First-principles data

Formula; Symmetry; Case; Functional; Remark; Result
V3S4; C2/m; (101) surface; DFT (r2SCAN); on (101), next to S and V; "barrier to splitting gaseous N2 in r2SCAN 4.16 eV; barrier to splitting adsorbed N2 in r2SCAN 4.54 eV; transition-state energy for splitting N2 in r2SCAN 4.160 eV; energy of N2's fragments side by side in r2SCAN 3.31 eV"
Zr2Ru5Ga2; Cmcm; (191) surface; DFT (r2SCAN); on (191), next to Ru and Zr; "barrier to splitting gaseous N2 in r2SCAN 0.22 eV; barrier to splitting adsorbed N2 in r2SCAN 1.70 eV; transition-state energy for splitting N2 in r2SCAN 0.22 eV; energy of N2's fragments side by side in r2SCAN -1.33 eV"
orthorhombic CoGaY(101) surface; Pnma; -; DFT (r2SCAN); on (101), with the saddle 0.45 eV below the gas; barrier to splitting gaseous N2 in r2SCAN 0.00 eV
orthorhombic LaNiSnSr(101) surface; Pnma; -; DFT (r2SCAN); on (101); barrier to splitting gaseous N2 in r2SCAN 0.00 eV
orthorhombic Ge2SiY3(010) surface; Cmcm; -; DFT (r2SCAN); on (010); barrier to splitting gaseous N2 in r2SCAN 0.00 eV
monoclinic C10CaThY6(001) surface; Pm; -; DFT (r2SCAN); on the second side of (001), with the saddle 0.58 eV below the gas; barrier to splitting gaseous N2 in r2SCAN 0.00 eV
cubic MnNi4Th(100) surface; F-43m; -; DFT (r2SCAN); on (100), next to Mn, Ni and Th; "barrier to splitting gaseous N2 in r2SCAN 0.82 eV; barrier to splitting adsorbed N2 in r2SCAN 1.61 eV; transition-state energy for splitting N2 in r2SCAN 0.82 eV; energy of N2's fragments side by side in r2SCAN -0.93 eV"
orthorhombic InSr3(010) surface; Pnma; -; DFT (r2SCAN); on (010), with the saddle 0.28 eV below the gas; barrier to splitting gaseous N2 in r2SCAN 0.00 eV
B2 RhY(110) surface; -; -; DFT (r2SCAN); on (110), next to Rh and Y; "barrier to splitting gaseous N2 in r2SCAN 0.50 eV; barrier to splitting adsorbed N2 in r2SCAN 1.04 eV; transition-state energy for splitting N2 in r2SCAN 0.50 eV; energy of N2's fragments side by side in r2SCAN -0.94 eV"